DFT results

## Na2HgPb (Cmcm, #63), r2SCAN structure, axes c < b < a
r²SCAN results
vF (Fermi-surface average): 5.26 ×10⁵ m/s

## EuGe2-type SrGe2, r2SCAN structure
r²SCAN results
vF (Fermi-surface average): 5.69 ×10⁵ m/s

## SrBi3 (Pm-3m, #221), r2SCAN structure
HSE06 results
remark: without dispersion, so weakly bound layers or chains may lie too far apart
vF (Fermi-surface average): 12.3 ×10⁵ m/s

## Pt3O4 (Pm-3n), r2SCAN structure
HSE06 results
vF (Fermi-surface average): 5.66 ×10⁵ m/s

## SrNi4Sn2 (I4/mcm, #140), r2SCAN structure
LAK results
vF (Fermi-surface average): 3.49 ×10⁵ m/s

## hcp Ca, r2SCAN structure
LAK results
vF (Fermi-surface average): 5.37 ×10⁵ m/s

## TlMo6Se8 (R-3), r2SCAN structure
PBEsol results
vF (Fermi-surface average): 1.56 ×10⁵ m/s

## CaPdIn4 (Cmcm, #63), r2SCAN structure, axes a < c < b
r2SCAN + spin-orbit coupling results
vF (Fermi-surface average): 9.12 ×10⁵ m/s

## HfMoGe (Pnma, #62), r2SCAN structure, axes b < a < c
PBEsol results
vF (Fermi-surface average): 4.02 ×10⁵ m/s

## KCu4Sb2 (R-3m), r2SCAN structure
HSE06 results
vF (Fermi-surface average): 10.1 ×10⁵ m/s

## PtTe2 (P-3m1, #164), r2SCAN structure
LAK results
remark: without dispersion, so weakly bound layers or chains may lie too far apart
vF (Fermi-surface average): 5.94 ×10⁵ m/s

## Nb4B3C2 (Cmcm, #63), r2SCAN structure, axes c < a < b
HSE06 results
vF (Fermi-surface average): 6.72 ×10⁵ m/s